{"formula": "tetragonal Ba2Pd4CuSn3", "sg": "No. 115", "case": "Sr_Ba, 1-in-8 replacement", "xc": "PET-OMAD-S (machine-learned potential)", "substitutional energy [eV]": -0.11}
{"formula": "chalcopyrite ZnGeP2", "sg": "I-42d", "case": "Si substituting for Zn, 1 in 8", "xc": "DFT-LDA", "remark": "doubtful: it includes the strain energy of another functional's geometry", "substitutional energy [eV]": 1.62}